{"formula": "InBi2K3S6", "sg": "C2/m, #12", "xc": "r2SCAN shifted to the HSE06 gap + SOC", "refractive index at 589 nm (perpendicular to the ab plane)": 2.79, "refractive index at 589 nm (along a)": 3.25, "refractive index at 589 nm (along b)": 3.25}